Calculated properties

## hydroxylated monoclinic HfO2(001), with 7.6 bridging OH per nm², reaction O-H* + Sn(NMe2)4 → O-Sn(NMe2)3* + HNMe2 (first ligand exchange), 1.06 nm² cell
HSE06-D3(BJ)//r2SCAN+rVV10 results
remark: r2SCAN+rVV10 missed its lab check on barriers; a barrierless path may exist
overall barrier (largest rise from any state to a later one, desorption included): 0.58 eV

## Si0.5Ge0.5(100)-(2×1), with one F on each dimer atom, etch step (*Ge)SiF3 + H(g) → *Ge• + SiHF3(g) (H• breaking the last Si-Ge back bond, from the Si side; once the site has reacted with 2 F2), at a site where one Si atom starts bonded to F at 1.56, F at 1.59, F at 1.59, Ge at 2.36 Å, 1.22 nm² cell
RPBE//r2SCAN+rVV10 results
remark: r2SCAN+rVV10 missed its lab check on barriers; its electronic state is in doubt; no saddle was found; one random arrangement of the alloy; semilocal DFT tends to lower or remove radicals' barriers; the barrier from the intact adsorbed state is unknown
overall barrier (largest rise from any state to a later one, desorption included): 0.00 eV